Simulation summary

C substituting for Si at the coincidence interface of C54 TiSi2(001) with Ti-terminated TiN(111), substituting for Si 0.3 Å from the interface plane, one solute atom per 1.38 nm², matched at 7:19 surface cells, rotated by 4.2°, TiN strained by -3.1% and -3.6%, with a the shortest axis and c the longest
functional: r2SCAN
remark: not checked against measurements; an idealized interface, with no sites tried inside the TiN; may not be fully relaxed; the host has moments that may be an artifact; the interface was relaxed in a higher electronic state
segregation energy from its most stable form, off the lattice sites beside an empty Si site, in bulk TiSi2 (negative if bound): -1.41 eV